Calculated properties

formula	system	method	remark	E_seg relative to a substitutional site in bulk Mo (negative if bound) [eV]
iridium at the Σ17 (530)[001] symmetric tilt boundary of bcc Mo	replacing the least crowded molybdenum atom, one solute atom for every 0.87 nm²	r2SCAN	this method missed its lab check	-0.67